Calculated properties

When Al-site Si at a full basal ⟨a⟩ screw dislocation in hexagonal AlN in P6₃mc (Burgers vector 1/3⟨11-20⟩, line along ⟨11-20⟩, core structure: shuffle set, in the middle of a six-membered ring, one defect per 12.4 Å of line) is calculated with HSE06 on r2SCAN geometries (remark: the same calculation in r2SCAN missed its lab check in Si), the binding energy to the dislocation in charge state +1 (positive = attractive) is 0.13 eV.
When Ge_In at the P core of the 90° Shockley partial dislocation in cubic InP in F-43m (Burgers vector 1/6⟨112⟩, line along ⟨110⟩, glide plane (111), core structure: glide set, with the double-period reconstruction, one defect per 16.7 Å of line) is calculated with dielectric-dependent r2SCAN hybrid on r2SCAN geometries (remark: the same calculation in r2SCAN missed its lab check in Si; includes the potential of a charged line, which depends on the cell), the binding energy to the dislocation in charge state +1 (positive = attractive) is 0.18 eV.
When Be_Al at the Al core of the perfect 60° dislocation in cubic AlAs in F-43m (Burgers vector 1/2⟨110⟩, line along ⟨110⟩, glide plane (111), core structure: glide set, with a 5/7 ring and a single period, one defect per 16.1 Å of line) is calculated with DFT-r2SCAN (remark: this method missed its lab check in Si; includes the potential of a charged line, which depends on the cell), the binding energy to the dislocation in charge state -1 (positive = attractive) is 0.51 eV.
When Zr on Ta's site at the ⟨100⟩ edge dislocation in Ta in Im-3m (Burgers vector ⟨100⟩, line along ⟨011⟩, glide plane (011), one defect per 9.3 Å of line) is calculated with r2SCAN on PBEsol geometries (remark: this method missed its lab check), the Eb to the dislocation, positive if attractive is 1.32 eV.
We ran DFT-r2SCAN on Ca_Ga at an a-type edge threading dislocation in hexagonal GaN in P6₃mc (Burgers vector 1/3⟨11-20⟩, line along [0001], glide plane (1-100), core structure: 5/7 ring, one defect per 10.4 Å of line) (remark: this method missed its lab check in Si) and found that its binding energy to the dislocation (positive = attractive) at a Fermi level 1.14 eV above the VBM is 2.16 eV and its binding energy to the dislocation (positive = attractive) at a Fermi level 1.99 eV above the VBM is 2.03 eV.
We ran HSE06 on r2SCAN geometries on Cl interstitial at the 90° Shockley partial dislocation in cubic Si in Fd-3m (Burgers vector 1/6⟨112⟩, line along ⟨110⟩, glide plane (111), core structure: glide set, with the single-period reconstruction, one defect per 15.4 Å of line) (remark: the same calculation in r2SCAN missed its lab check; the clean core has a lower form, which was corrected for) and found that its binding energy to the dislocation (positive = attractive) at a Fermi level 0.1 eV above the VBM is 1.55 eV and its binding energy to the dislocation (positive = attractive) at a Fermi level 0.98 eV above the VBM is 1.88 eV.
We ran dielectric-dependent r2SCAN hybrid on r2SCAN geometries on interstitial Li at the 90° Shockley partial in C in Fd-3m (Burgers vector 1/6⟨112⟩, line along ⟨110⟩, glide plane (111), core structure: glide set, with the double-period reconstruction, one defect per 10.1 Å of line) (remark: the same calculation in r2SCAN missed its lab check in Si) and found that its binding energy to the dislocation in charge state +1 (positive = attractive) is 2.44 eV.
We ran HSE06 on r2SCAN geometries on Cd on Ga's site at the Ga core of the 90° Shockley partial in GaSb in F-43m (Burgers vector 1/6⟨112⟩, line along ⟨110⟩, glide plane (111), core structure: glide set, with the double-period reconstruction, one defect per 17.3 Å of line) (remark: the same calculation in r2SCAN missed its lab check in Si; includes the potential of a charged line, which depends on the cell; an electronic state is unsure) and found that its binding energy to the dislocation (positive = attractive) at a Fermi level 0.1 eV above the VBM is 0.57 eV and its binding energy to the dislocation (positive = attractive) at a Fermi level 0.68 eV above the VBM is 0.16 eV.
We ran HSE06 on r2SCAN geometries on aluminum on the silicon site at the undissociated screw dislocation in cubic SiC in F-43m (Burgers vector 1/2⟨110⟩, line along ⟨110⟩, core structure: glide set, reconstructed with a double period, one defect per 12.3 Å of line) (remark: the same calculation in r2SCAN missed its lab check in Si) and found that its binding energy to the dislocation in charge state -1 (positive = attractive) is 0.56 eV.
We ran RPBE on Ni-site Nb impurity at the edge dislocation (b = 1/2⟨110⟩) in cubic Ni in Fm-3m (slip vector 1/2⟨110⟩ on (111), line sense along ⟨112⟩, one defect per 8.7 Å of dislocation length) (remark: the same calculation in r2SCAN missed its lab check) and found that its Eb to the dislocation, positive if attractive is 0.45 eV.
We ran r2SCAN on PBEsol geometries on Al interstitial at the 1/2⟨110⟩ edge dislocation in cubic Al in Fm-3m (slip vector 1/2⟨110⟩ on (111), line sense along ⟨112⟩, one defect per 9.8 Å of dislocation length) (remark: this method missed its lab check; may not be converged with the cell's size) and found that its Eb to the dislocation, positive if attractive is 2.66 eV.
When copper on the zinc site at the undissociated screw dislocation in cubic ZnSe in F-43m (Burgers vector 1/2⟨110⟩, line along ⟨110⟩, lowest-energy core found, one defect per 16.0 Å of dislocation line) is calculated with HSE06 on r2SCAN geometries (remark: the same calculation in r2SCAN missed its lab check in Si), the binding energy to the dislocation (positive = attractive) at a Fermi level 0.13 eV above the VBM is 0.93 eV and the binding energy to the dislocation (positive = attractive) at a Fermi level 2.31 eV above the VBM is 0.27 eV.
We ran r2SCAN on PBEsol geometries on Sn_Mo at a ⟨100⟩-type edge dislocation in cubic Mo in Im-3m (Burgers vector b = ⟨100⟩, ξ = ⟨011⟩, glide on (011), linear defect density of 1 per 8.9 Å) (remark: this method missed its lab check in other metals) and found that its Eb to the dislocation, positive if attractive is 1.45 eV.
We ran r2SCAN on PBEsol geometries on substitutional Fe (W site) at the mixed-character 1/2⟨111⟩ dislocation with 71° between line and Burgers vector in cubic W in Im-3m (slip vector 1/2⟨111⟩ on (110), line sense along ⟨111⟩, one defect per 8.2 Å of dislocation length) (remark: this method missed its lab check) and found that its Eb to the dislocation, positive if attractive is 0.99 eV.
When N_As at the As core of the perfect 60° dislocation in cubic GaAs in F-43m (Burgers vector 1/2⟨110⟩, line along ⟨110⟩, glide plane (111), core structure: glide set, with a 5/7 ring and a single period, one defect per 16.0 Å of line) is calculated with dielectric-dependent r2SCAN hybrid on r2SCAN geometries (remark: the same calculation in r2SCAN missed its lab check in Si), the binding energy to the dislocation in charge state 0 (positive = attractive) is 1.16 eV.
When Al_Cd at the Te core of the 30° Shockley partial dislocation in cubic CdTe in F-43m (1/6⟨112⟩ Burgers vector, ⟨110⟩ line direction, (111) glide plane, lowest-energy core among those tried, defects 18.5 Å apart along the line) is calculated with HSE06 on r2SCAN geometries (remark: the same calculation in r2SCAN missed its lab check in Si; includes the potential of a charged line, which depends on the cell), the binding energy to the dislocation (positive = attractive) at a Fermi level 0.82 eV above the VBM is 0.54 eV and the binding energy to the dislocation (positive = attractive) at a Fermi level 1.46 eV above the VBM is 0.54 eV.
We ran HSE06 on r2SCAN geometries on Cd on B's site at the As core of the 30° Shockley partial in BAs in F-43m (Burgers vector 1/6⟨112⟩, line along ⟨110⟩, glide plane (111), core structure: glide set, with its core atoms paired along the line, one defect per 13.5 Å of line) (remark: the same calculation in r2SCAN missed its lab check in Si; includes the potential of a charged line, which depends on the cell) and found that its binding energy to the dislocation (positive = attractive) at a Fermi level 0.12 eV above the VBM is 1.67 eV and its binding energy to the dislocation (positive = attractive) at a Fermi level 1.16 eV above the VBM is 1.64 eV.
When O interstitial at the 60° 1/2⟨110⟩ dislocation in cubic Pt in Fm-3m (slip vector 1/2⟨110⟩ on (111), line sense along ⟨110⟩, one defect per 8.3 Å of dislocation length) is calculated with DFT-PBEsol (remark: the same calculation in r2SCAN missed its lab check in other metals), the Eb to the dislocation, positive if attractive is 1.24 eV.
When Ir-site Pd impurity at the edge dislocation (b = 1/2⟨110⟩) in cubic Ir in Fm-3m (slip vector 1/2⟨110⟩ on (111), line sense along ⟨112⟩, one defect per 9.4 Å of dislocation length) is calculated with DFT-PBEsol (remark: the same calculation in r2SCAN missed its lab check in other metals), the Eb to the dislocation, positive if attractive is 0.45 eV.
When Rh-site Re impurity at the edge dislocation (b = 1/2⟨110⟩) in cubic Rh in Fm-3m (slip vector 1/2⟨110⟩ on (111), line sense along ⟨112⟩, one defect per 9.3 Å of dislocation length) is calculated with RPBE on PBEsol geometries (remark: the same calculation in r2SCAN missed its lab check in other metals), the Eb to the dislocation, positive if attractive is 0.11 eV.
When Pt on Au's site at the 1/2⟨110⟩ 60° dislocation in Au in Fm-3m (Burgers vector 1/2⟨110⟩, line along ⟨110⟩, glide plane (111), one defect per 8.7 Å of line) is calculated with r2SCAN on PBEsol geometries (remark: this method missed its lab check in other metals), the Eb to the dislocation, positive if attractive is 0.04 eV.
We ran DFT-r2SCAN on chromium on the germanium site at the undissociated screw dislocation in cubic Ge in Fd-3m (Burgers vector 1/2⟨110⟩, line along ⟨110⟩, core structure: glide set, reconstructed with a double period, one defect per 16.1 Å of line) (remark: this method missed its lab check in Si; the clean dislocation would itself be charged) and found that its binding energy to the dislocation in charge state -1 (positive = attractive) is 1.19 eV.